Calculated properties

amorphous Ga-Zn-O with Ga:Zn = 2:1, Ga atom (neighbours O at 1.83, 1.84, 1.85 and 1.88 Å; nearest metal Zn at 3.09 Å; 2.07 Å from the defect) at an O vacancy (charge +2; the missing O was bonded to 3 Ga; nearest metals Ga at 2.1 Å, Ga at 2.1 Å, Ga at 2.6 Å, Ga at 2.8 Å and Zn at 2.9 Å) | r2SCAN (remark: not checked against measurements; a learned potential made the glass; without the cell's charged background, about 0.2 eV higher per unit of positive charge; with the core hole its sign may differ) | initial-state Ga 1s binding energy relative to the average for gallium in the defect-free film: 0.52 eV | initial-state gallium 1s core-electron binding energy minus that of the same atom without the defect: 0.68 eV
product complex for the gas-phase abstraction reaction Ga(CH3)3 + NH2 → Ga(CH2)(CH3)2 + NH3, spin multiplicity 2 | PBE0-D3(BJ)//ωB97X-D3(BJ) (remark: not checked against measurements) | ΔH_298 with respect to the isolated reactants: -97.9 kJ mol⁻¹
zinc-blende SiGe, tin-for-germanium substitution adjacent to the hydrogen interstitial, an ordered alloy, charge 0, spin 1/2, about C3v symmetry, nucleus: Si with 4 Ge at 2.40 to 2.41 Å and 1 H at 2.53 Å, 5.93 Å from the atom with the most spin, mean of 3 alike | PBEsol on HSE06 geometries (remark: this charge is never the stable one; sensitive to the k-mesh; the isotropic part lacks core polarization) | ²⁹Si isotropic hyperfine coupling constant: -1.87 MHz | anisotropic part b of the silicon-29 hyperfine interaction (where A∥ = a + 2b): -3.04 MHz
C2H4/Si(100)-(2×1)-F (one F bonded to each dimer atom), coverage 0.85 × 10¹⁴ cm⁻², molecular state | r²SCAN+rVV10 (remark: not checked against measurements; at best metastable, as a reacted form is lower in r2SCAN+rVV10) | adsorbate binding energy Eb (more negative = stronger binding): -0.22 eV
Co (space group P63/mmc), He trapped at a vacancy, ferromagnetic, He next to 12 Co | RPBE | He LVM energy (lowest of 3 modes, fixed host): 47 meV | second-lowest of the three local vibrational mode energies of He (host atoms fixed): 47 meV | highest of the three localised-mode energies of helium (frozen host): 50 meV
activated complex for chlorine diffusion into the (0001) face of ruthenium, 1.7 Cl nm⁻², linking the most stable surface site with the most stable site at a depth of 2.15–4.3 Å | rev-vdW-DF2 (remark: the saddle leads to a state with a displaced host atom) | maximum host-atom displacement: 1.08 angstrom | host-lattice strain energy: 5.28 eV
m-hafnia, carbon-for-oxygen substitution adjacent to a lanthanum-for-hafnium substitution, 4-fold Hf-coordinated O site, mean distance 2.20 Å, total magnetic moment 0 μB for q = -1 and 1 μB for q = -2, metastable configuration for q = -1 | r2SCAN (remark: a lower electronic state was found; the host also self-traps holes; such energies were too low in their lab check) | vertical emission energy for radiative capture of a hole by the defect in charge state -2: 1.13 eV | vertical optical transition energy for hole ionization at q = -1: 2.68 eV
fcc Rh Σ9 (221)[1-10] symmetrical tilt grain boundary containing Mg, taking the place of rhodium atoms, 2.31 solute atoms per square nanometre | r²SCAN + Landauer transport (remark: this method missed its lab check on pure metals' clean boundaries; may not be converged) | additional specific resistance due to the solute: 0.112 fΩ m² | ASR (area-specific resistance): 0.516 fΩ m² | mean probability of electron backscattering at the interface: 53.8 % | ballistic Landauer conductance per unit area: 1.043 ×10¹⁵ S/m²